silver sulfide (Cmcm, No. 63) | DFT-r2SCAN | avg. Bader vol. (Ag) 20.0 Å^3 | avg. Bader vol. (S) 21.1 Å^3